DFT results

Crystal; Space group; System; Functional; Remark; Work function [eV]
URh2Ge2; P4/nmm; (100) surface, 6.2 Å film; rVV10; "not the ground state; doubtful: the cell's symmetry or starting geometry may have kept it from a lower structure"; 4.3
Ni2Fe3Mn2 (100) surface; C2/m; film thickness 9.9 Å; DFT (PBEsol); "not the ground state; doubtful"; 4.6
Sc2Ti2Sn2N; I4/mmm; (001) surface, 14.7 Å film; r2SCAN+rVV10; -; 3.6
Ru3VSi2 (110) surface; P4/mmm; film thickness 8.2 Å; HSE06 hybrid DFT; doubtful; 4.7
ZrTiTe4; C2/m; sheet, 2 layers; vdW-DF3-opt2; doubtful; 5.1
MoTaS2Te2; Pm; two-dimensional (2D) nanosheet, 3-layer; r2SCAN meta-GGA; doubtful; 4.9
Sn2InY2 (100) surface; P4/mbm; film thickness 3.9 Å; DFT-LDA; -; 4.7
ThCr2Si2-type Fe2NpGe2 (100) surface; -; film thickness 4.0 Å; DFT-LDA; -; 4.5